DFT-HSE06 run on wurtzite gallium mononitride in No. 186, complex formed by manganese at the gallium position and arsenic at the nitrogen position, charge +1, spin 3/2, about Cs symmetry, nucleus: Ga with 4 N at 1.93 to 1.95 Å, 3.29 Å from the atom with the most spin, mean of 2 alike (remark: the sign means little, as η is near 1) finished: quadrupole coupling eQVzz/h of ⁶⁹Ga = 6.22 MHz, field-gradient asymmetry η = 0.91